HSE12 gives the (001) surface of tetragonal VOF (P41212, #92) (film thickness 6.1 Å) a net moment of 0.67 μB/atom. AM05 predicts that the (11-20) surface of Sc4Pt2AgZn (R-3m) (11.6 Å film) has a work function of 3.11 eV. SevenNet-l3i5 (machine-learned potential) gives a neutral Ag vacancy in Sc2MnAgC (P4/mmm) (30-atom cell, from the pure elements) (remark: not the ground state) a defect formation energy of 1.08 eV. r²SCAN+SOC gives a W_Nb center in triclinic Nb2TaV3C6 (P-1, #2) (site fraction 1/4) a density of states within about 0.4 eV of the Fermi level of 0.421 states/eV per atom. r²SCAN gives a neutral As_In center (site 3 of 3) in tetragonal ordered In0.875Al0.125As (I-4m2, #119) (32-atom supercell, referenced to the pure elements) (remark: doubtful: it includes the strain energy of another functional's geometry) a defect formation energy of 2.05 eV. r²SCAN predicts that Sc3Sb2S (P-3m1) has a volume of 22.7 Å³/atom. r²SCAN+SOC predicts that tetragonal Rh4ThB4 (P42/nmc, #137) has a density of states within about 0.4 eV of the Fermi level of 0.389 states/eV per atom. r²SCAN predicts that a W_Nb center (site 1 of 2) in orthorhombic VNb2ZrN4 (Pmm2, #25) (site fraction 1/8) has a density of states within about 0.4 eV of the Fermi level of 0.361 states/eV per atom. r²SCAN+D3(BJ)-ATM predicts that the (11-20) surface of Ga3N2P (P3m1) (8.5 Å film) has an electron affinity of 4.28 eV. r²SCAN predicts that a neutral V_F center in trigonal PbMg2F6 (P-31m, #162) (27-atom host supercell) has a net spin moment of the cell of 1 μB and a largest spin moment on one atom of 0.258 μB. HISS predicts that the (010) surface of monoclinic FeSeS (P21/c, #14) (film thickness 8.3 Å) has a computed smallest direct gap of 2.736 eV. r²SCAN gives the (001) surface of Ti8Al (I4/mmm) (7.9 Å film) a density of states within about 0.2 eV of the Fermi level of 1.339 states/eV per atom. r²SCAN predicts that the (100) surface of Ti6CoCu (I4/mmm) (10.5 Å film) has a mean distance to the nearest neighbour of 2.564 Å, a distance between the film's outermost nuclei of 8.494 Å and a shortest distance between two atoms of 2.349 Å. HSE06 predicts that trigonal Hg5CdTe6 (P31m, #157) has an energy of formation of -0.32 eV/atom. r²SCAN+SOC predicts that tetragonal RhScLaSi2 (I-4m2, #119) has an energy of formation of -0.96 eV/atom. r²SCAN+rVV10 gives the (10-11) surface of Co2Sb3 (R-3c) (5.2 Å film) a surface energy of 1.26 J/m2. r²SCAN gives a Ge_Nb center in monoclinic fergusonite NbLuO4 (site fraction 1/4) a net spin moment of the cell of 1 μB and a largest spin moment on one atom of 0.192 μB. PET-MAD-S 1.6 (machine-learned potential) gives the (101) surface of tetragonal Zn3PdRh2 (P4/mmm, #123) (film thickness 11.3 Å) a surface energy of 1.94 J/m2. HSE06 gives In5GaAsSb5 (P3m1) (remark: doubtful: the run may have ended in a false, metastable or unconverged electronic or spin state) a computed gap between filled and empty levels of 0.000 eV. HSE06+SOC gives hexagonal AmCl3 (P63/m, #176) a largest spin moment on one atom of 5.301 μB and a largest orbital moment on one atom, in size of 2.511 μB. PBEsol+DMFT gives the (11-20) surface of trigonal NiPt2PdGe2 (P3m1, #156) (film thickness 6.0 Å) a largest lasting moment of a d shell in the paramagnet of 0.098 μB, a largest instantaneous moment of a d shell of 0.986 μB and a mass enhancement of the quasiparticles of 1.141. GAM gives Ni3Si4 (C2/m) a density of states within about 0.4 eV of the Fermi level of 0.293 states/eV per atom. HSE06 predicts that a neutral H interstitial in In2GaAl3As6 (P31m) (36-atom cell) has a computed widest gap near the Fermi level of 1.469 eV and a computed gap between filled and empty levels of 0.000 eV. vdW-DF2 predicts that a neutral S_i center in tetragonal Ni5CoS8 (I-4m2, #119) (28-atom host supercell) has a density of states within about 0.4 eV of the Fermi level of 0.589 states/eV per atom. HSE06 predicts that ZrTi2MoN2 (P2/m) has a density of states within about 0.4 eV of the Fermi level of 0.314 states/eV per atom. r²SCAN predicts that the (010) surface of orthorhombic AlRu3Sc2 (Cmmm, #65) (film thickness 13.1 Å) has a mean distance to the nearest neighbour of 2.645 Å, a distance between the film's outermost nuclei of 11.05 Å and a shortest distance between two atoms of 2.593 Å. GGA-PBEsol gives orthorhombic Ru5Y6Mg (Immm, #71) (remark: without LO-TO splitting) a top optical phonon of 268 cm-1. PET-OMAD-S (machine-learned potential) gives the (10-10) surface of Mg3Y3AuCu2 (P-62m) (19.2 Å film) a surface energy of 1.09 J/m2. B3LYP predicts that monoclinic OsRb2F2Cl4 (C2/m, #12) has a computed gap between filled and empty levels of 2.357 eV and a largest spin moment on one atom of 1.156 μB. r²SCAN+rVV10 predicts that the (100) surface of BaMg2Sn2 (P4/nmm) (4.9 Å film) has a work function of 3.22 eV. r²SCAN gives Ce substituting for Ta (site 2 of 2) in 6R-TaS2 (R3m) (1 in 8) a density of states within about 0.4 eV of the Fermi level of 0.534 states/eV per atom. GAM predicts that a Hf_Np center in tetragonal NpSi3 (P4/mmm, #123) (site fraction 1/8) (remark: doubtful) has a net spin moment of the cell of 3.366 μB.